Computed values

r2SCAN run on MnGa2S4 in I-4, (102) surface, ending in S over MnGa2S3, from the bulk band edges finished: valence band maximum below the vacuum level = 6.50 eV
r2SCAN run on Gd5Y11O24 in P1, #1, (0 0 1) facet, Y3O4 termination above GdO2, from the bulk band edges finished: valence band maximum below the vacuum level = 4.91 eV
r2SCAN+rVV10 run on MnP2S6 in R3, #146, (0001) facet, 3 S termination above P, from the bulk band edges finished: valence band maximum below the vacuum level = 6.38 eV
HSE06 run on Ga(SO4)F in C2/c, #15, (1 0 -1) facet, O termination above GaSO2F, from the bulk band edges finished: valence band maximum below the vacuum level = 9.96 eV
r2SCAN+U run on K6Co2O5 in P4_2/mnm, #136, (1 1 0) facet, K6Co2O6 termination above K, from the bulk band edges (remark: The ionisation energy lies outside the usual range, so it may be wrong) finished: valence band maximum below the vacuum level = 2.49 eV
r2SCAN run on ZnTa2N4 in Fd-3m, #227, (1 1 0) facet, half a plane of Ta termination above N, from the bulk band edges finished: valence band maximum below the vacuum level = 4.10 eV
r2SCAN run on calcium selenite in P2_1/c, #14, (1 0 0) facet, O termination above Se, from the bulk band edges finished: valence band maximum below the vacuum level = 6.16 eV
r2SCAN run on cation-ordered orthorhombic zinc titanium nitride, (0 1 0) facet, ZnTiN2 termination above ZnTiN2, pattern: 1 of 2 that end so, from the bulk band edges finished: valence band maximum below the vacuum level = 4.83 eV
HSE06 run on LuCu2O4 in C2/c, (111) surface, ending in O over Cu, from the bulk band edges finished: valence band maximum below the vacuum level = 6.93 eV
HSE06 run on wolframite indium tantalate in P2/c, #13, (0 1 0) facet, 2 O termination above In, from the bulk band edges finished: valence band maximum below the vacuum level = 7.98 eV
r2SCAN run on Cu4FeGe2S7 in C2, #5, (1 0 0) facet, CuS termination above CuS and GeS, from the bulk band edges finished: valence band maximum below the vacuum level = 5.47 eV
HSE06 run on NiAl2O4 in P4122, (100) surface, ending in half a plane of Ni2O4 over NiAl3O4, from the bulk band edges finished: valence band maximum below the vacuum level = 6.93 eV